Calculated properties

At the LDA level, ordered Zr0.5Ti0.5N [P4/mmm, no. 123] shows a density of states within about 0.4 eV of the Fermi level of 0.427 states/eV per atom.
According to PBE, Ir2PdNiGe4 [Pm] has a density of states within about 0.4 eV of the Fermi level of 0.280 states/eV per atom.